Simulation summary

- α-titanium trichloride, atomically thin sheet, thickness of 2 layers: LDA electron work function 5.32 eV
- CrBr₂Cl, atomically thin sheet: PW91 maximum local spin moment 3.098 μB
- RhPtO4 [Cmmm]: PBE volume per atom 11.0 Å3/atom
- WGeSi(110) surface [I4mm], slab thickness = 4.6 Å: PBE electron work function 4.49 eV